Computed values

With a mean-field microkinetic model on rev-vdW-DF2 (worse than guessing on published processes), we obtain for thermal ALD of Cu on Cu(111) from [Cu(iPr-amd)]2, then HCOOH (doses: 10 Pa for 2 s then 100 Pa for 10 s, with 5 s purges, iPr-amd: N,N'-diisopropylacetamidinate) (remark: this model missed its lab check; the precursor already loosens a ligand as it lands; the model has no sink for the precursor's carbon, so any that stays limits growth; no sign that the precursor is stable) a highest temperature of the ALD window (scanned from 50 to 400 °C) of 75 °C.
Calculations on thermal ALD of Rh on Rh(100) from [RhCl(CO)2]2, then H2O (doses: 10 Pa for 2 s then 100 Pa for 10 s, with 5 s purges) with a mean-field microkinetic model on rev-vdW-DF2 (worse than guessing on published processes) (remark: this model missed its lab check; the model has no sink for the precursor's carbon, so any that stays limits growth; no sign that the precursor is stable; saturation is unsure, as dense layers rebuild the surface; rests on which adsorbates are assumed to crowd each other) yield a highest temperature of the ALD window (scanned from 50 to 400 °C) of 225 °C.